DFT results

Within r2SCAN, neutral V(Ni) (12-fold site) in Ni6Zn2C [P4/mmm] (36-atom supercell, referenced to the pure elements) is found to have a ΔEf of 1.41 eV.
Within MACE-MPA-0 (machine-learned potential), neutral C(i) in bcc sodium (32-atom supercell, referenced to the pure elements) is found to have a ΔEf of 3.52 eV.
Within r2SCAN, neutral Ar(i) in InGa3Al2N6 [P3m1] (36-atom supercell, referenced to the pure elements) is found to have a ΔEf of 7.24 eV.
Within HSE06, neutral V(In) (site 3 of 3) in In3GaAl3P7 [Imm2] (28-atom supercell, referenced to the pure elements) (remark: doubtful: it includes the strain energy of another functional's geometry) is found to have a ΔEf of 5.23 eV.
Neutral Zn(Ir) in ZrIr2Zn [Fm-3m] (32-atom supercell, referenced to the pure elements) was studied in LDA (remark: doubtful: it includes the strain energy of another functional's geometry), where its ΔEf equals 1.15 eV.
Within PBEsol, neutral Ge(Ru) in MgLaRu2Ge2 [P4mm] (24-atom supercell, referenced to the pure elements) is found to have a ΔEf of 1.69 eV.
A neutral Ir vacancy in ZrIrRhIn [I-4m2] (32-atom cell, from the pure elements) was studied in r²SCAN+D3(BJ)-ATM+SOC (remark: doubtful: it includes the strain energy of another functional's geometry), where its ΔEf equals 1.89 eV.
Within SCAN+rVV10, neutral O(i) in Sr4CaAl9 [R-3m] (28-atom supercell, referenced to the pure elements) (remark: doubtful: it includes the strain energy of another functional's geometry) is found to have a ΔEf of -4.89 eV.
Neutral Ti(Zr) (site 1 of 2) in Zr4Ti3N7 [P-1] (28-atom supercell, referenced to the pure elements) was studied in r2SCAN, where its ΔEf equals 0.15 eV.
Neutral Mg(Cu) in MgScCu2Ga2 [P-3m1] (36-atom supercell, referenced to the pure elements) was studied in PBEsol, where its ΔEf equals 0.62 eV.
Neutral In(Ag) in AgIn2Sn2 [I4mm] (25-atom supercell, referenced to the pure elements) was studied in HSE06 (remark: doubtful: it includes the strain energy of another functional's geometry), where its ΔEf equals 0.24 eV.
Neutral V(Pt) (site 5 of 5) in MgHfPt14 [P4/mmm] (32-atom supercell, referenced to the pure elements) was studied in PET-OMAD-S (machine-learned potential), where its ΔEf equals 1.52 eV.
Within LAK, neutral V(Ge) (site 2 of 2) in Ge2HfTiO6 [R3m] (40-atom supercell, referenced to the pure elements) (remark: doubtful: it includes the strain energy of another functional's geometry) is found to have a ΔEf of 1.53 eV.
A neutral Ti-on-Pt antisite (site 1 of 2) in TiPt3Te8 [P-3m1] (36-atom cell, from the pure elements) was studied in optB88-vdW (remark: doubtful: it includes the strain energy of another functional's geometry), where its ΔEf equals -0.75 eV.
Neutral Pt(Te) (site 1 of 2) in Pt5Se8Te2 [P3m1] (45-atom supercell, referenced to the pure elements) was studied in PET-MAD-S 1.6 (machine-learned potential) (remark: doubtful: it includes the strain energy of another functional's geometry), where its ΔEf equals 1.50 eV.
Within r²SCAN+D3(BJ)-ATM, neutral Te(i) in La2BiSbTe2 [P-4m2] (24-atom supercell, referenced to the pure elements) (remark: doubtful) is found to have a ΔEf of 3.36 eV.
Within LDA, a neutral Ga-on-In antisite (next to 2 As and 2 P) in In3Ga2PAs4 [Cm] (30-atom cell, from the pure elements) (remark: doubtful: it includes the strain energy of another functional's geometry) is found to have a ΔEf of -0.03 eV.
Within PET-OMAD-S (machine-learned potential), a neutral B interstitial in Hf2Ta3VC6 [C2/m] (36-atom cell, from the pure elements) is found to have a ΔEf of 2.37 eV.
Neutral V(As) (site 2 of 3) in InAl3PAs3 [P3m1] (32-atom supercell, referenced to the pure elements) was studied in PET-OMat-S (machine-learned potential), where its ΔEf equals 3.70 eV.
Within r²SCAN+SOC, a neutral Ir-on-Sn antisite (site 2 of 3) in Sr2Ir3AgSn4 [P-4m2] (30-atom cell, from the pure elements) (remark: doubtful: it includes the strain energy of another functional's geometry) is found to have a ΔEf of 1.53 eV.
Within OFR2, neutral V(N) (site 3 of 6) in Hf6ZrCN6 [R3m] (56-atom supercell, referenced to the pure elements) (remark: doubtful: it includes the strain energy of another functional's geometry) is found to have a ΔEf of 3.71 eV.
A neutral Zn vacancy in Ca2LaZn2Ga2 [R-3m] (28-atom cell, from the pure elements) was studied in r²SCAN+SOC (remark: doubtful: it includes the strain energy of another functional's geometry), where its ΔEf equals 1.39 eV.
Neutral La(Y) in LaYPd5Ga2 [P4/mmm] (36-atom supercell, referenced to the pure elements) was studied in PBEsol, where its ΔEf equals 0.03 eV.
Within HSE06, neutral In(i) in InB4PSb4 [I-4] (30-atom supercell, referenced to the pure elements) (remark: doubtful: it includes the strain energy of another functional's geometry) is found to have a ΔEf of 4.76 eV.